Calculated properties

HSE06 hybrid DFT run on regular Si-Si bond near the SiO₂/Si(001) interface (model 3), 1.6 Å into the Si from interface 1, total charge 0, reaction: Si-Si + H2 → Si-H + H-Si (remark: one path at one site in one model; not checked against measurements) finished: apparent reaction barrier measured from the isolated neutral site and gaseous H₂ = 2.51 eV, relative energy of the final state (zero: separated neutral site and H₂ gas molecule) = 0.81 eV
r2SCAN+rVV10 run on near-interfacial regular In-O bond in model 2 of the amorphous SiO₂/InGaZnO₄ stack, both layers being amorphous, 0.4 Å into the amorphous SiO2 from interface 1, total charge 0, reaction: among the atoms of In-O + H2, a step that breaks H-H and forms In-H and O-H (remark: one path at one site in one model; a more direct path may be much lower; not checked against measurements) finished: apparent reaction barrier measured from the isolated neutral site and gaseous H₂ = 1.58 eV